Calculated properties

| Compound | Symmetry | Method | Result |
|---|---|---|---|
| CaCoGe2 | Cmcm | r²SCAN | Ca-site V_zz -2.02 ×10²¹ V/m²; EFG asymmetry parameter η at the Ca site 0.81; magnitude of e²qQ/h at the Ca site 1.99 MHz; highest pure quadrupole resonance frequency of calcium 0.396 MHz; Co-site V_zz -3.04 ×10²¹ V/m²; EFG asymmetry parameter η at the Co site 0.19 |
| Sr5Ca2Zn | Pbam | r²SCAN | number of electrons in occupied 3d states per Zn atom 10; mean energy of the filled zinc 3d states measured from the Fermi level -7.09 eV |
| GdTc4Ge2 | Cmmm | r²SCAN | electronic density of states at the Fermi level N(E_F) 0.66 per eV per atom |
| ordered K0.5Na0.5ZnP | P-3m1 | r²SCAN | calculated direct band gap 1.48 eV |
| YScAg2 | P4/mmm | r²SCAN | N_4d(E_F) of Y in states/(eV·Y atom) 0.76; N_3d(E_F) of Sc in states/(eV·Sc atom) 0.93; N_4d(E_F) of Ag in states/(eV·Ag atom) 0.057 |
| Y3PS2 | Immm | r²SCAN | elastic tensor component C44 42.4 GPa; elastic tensor component C55 96.2 GPa; elastic tensor component C66 43.3 GPa |
| Ni3SiB | C2/m | r²SCAN | N_3d(E_F) of Ni in states/(eV·Ni atom) 0.30; N_3p(E_F) of Si in states/(eV·Si atom) 0.15; N_2p(E_F) of B in states/(eV·B atom) 0.17 |
| RbFeCrS3 | P21/m | r²SCAN | number of electrons in occupied 3p states per S atom 4.8; mean energy of the filled sulfur 3p states measured from the Fermi level -3.54 eV |